First-principles data

Cs2Pb2STe2 (space group C2/m) by GGA-PBEsol => hole mass (harmonic mean over directions) 1.117 m_e, shear modulus (Hill average) 3.73 GPa, Young's modulus (Hill average) 10.23 GPa, Poisson's ratio (Hill average) 0.373, longitudinal speed of sound in a polycrystal 1.845 km/s, transverse speed of sound in a polycrystal 0.831 km/s